Crystal	Symmetry	System	Theory	Remark	Result
decomposition of Ti(CH3)Cl3* to Ti(CH2)Cl3* + H* over aluminum-terminated Al3Ti(110) with preadsorbed chlorine (10.0 atoms/nm²)	-	surface cell area 1.4 nm²	harmonic transition-state theory on optB88-vdW//rev-vdW-DF2	the same calculation in rev-vdW-DF2 missed its lab check on clean surfaces' barriers; the layer has a lower arrangement that the search missed; the surface itself rearranges; the layer rearranges into a higher form than its reference, and a lower one may exist; may include a further rebuilding of the surface; a lower path may have been missed; may be too fast, as any rise to the separated fragments isn't counted	log10 of the unblocked reaction probability per gas-surface encounter at 300 °C (no blocking by the layer) -19.2
w-GaN:In with In at 8.33% of cation sites	-	ε = +3% (biaxial), (0001) film, Ga44In4N48 SQS supercell, collective wurtzite-to-wurtzite inversion via the layered-hexagonal geometry	r2SCAN+rVV10	-	V/N_cation at the transition state 22.75 Å^3; (c/a)_TS 1.458; theoretical bandgap (at the transition state) 1.78 eV
Ti2AlC	P63/mmc, hexagonal	F bound to the C vacancy, F coordinated by 6 Ti, vacancy formation energy included, F referenced to F2 gas and removed C to elemental C	PBEsol on rescaled r2SCAN geometries	not checked against measurements	heat of solution without zero-point correction -1.22 eV; zero-point-corrected dissolution energy (zero-point term from r²SCAN) -1.20 eV
bare AlN(10-10)	-	surface N atom (bonded to 3 Al, and to C of the adsorbate; 0.1 Å above the adsorbate-free surface's top heavy atom) beside reacted Sn(NMe2)4 (split into C4H12N2Sn (on Al and N), C2H6N (on Al and N) and C2H6N (on Al)), coverage 0.59 per nm²	HSE06 ΔSCF on r2SCAN+rVV10 geometries	its lab check passed, but had no case like this; other products may be lower	binding energy E_b of the nitrogen 1s level with respect to the vacuum level of the surface without adsorbates (calibrated to one measured line) 403.05 eV; XPS chemical shift of N 1s from the substrate component 1.93 eV
GaN (wurtzite), Sr content 12.5% and Hf content 12.5% of cation sites	-	zero pressure, single Ga36Sr6Hf6N48 SQS realization, uniform (no nucleation or domain walls) switching through the layered hexagonal structure	r2SCAN+rVV10	this method missed its lab check; real films switch at far lower fields	intrinsic coercive field from the maximum slope of the switching path, forward 29.2 MV/cm; ideal coercive field from the steepest point of the switching energy profile, backward 28.5 MV/cm
the reaction Si2Cl6* → 2 SiCl3* on Co/Si-terminated CoSi(100) precovered with 13.7 Si per nm²	-	1.17 nm² cell	rev-vdW-DF2	this method missed its lab check on clean surfaces' barriers; the barrier may be too low, as DFT didn't follow the whole path; DFT didn't follow the whole path	activation energy (E_a) relative to the adsorbed reactant state 0.54 eV; transition-state energy referenced to the vapour-phase reactant -0.07 eV
bare GaN(10-10)	-	C atom (bonded to O and 2 C, and to N of the surface) of intact adsorbed hexafluoroacetylacetone (enol), coverage 1.01 per nm²	r2SCAN+rVV10	at best metastable, as a reacted form is lower	d_C-O 1.37 Å; smallest bonded C–C distance 1.55 Å; max. C-C bond distance 1.57 Å; carbon–nitrogen bond distance to the surface 1.53 Å; perpendicular height above the outermost heavy atom of the adsorbate-free substrate 1.6 Å
reaction Ir(C2H4)2(Cp)* + O* → Ir(C2H4)2* + cyclo[CH(O)CHCHCHCH]* on Ir(111) precovered with 5.0 O per nm²	-	surface cell area 1.61 nm²	RPBE//rev-vdW-DF2	the path may rise further; only an estimate, as no saddle converged	barrier height from the separately adsorbed reactants 1.71 eV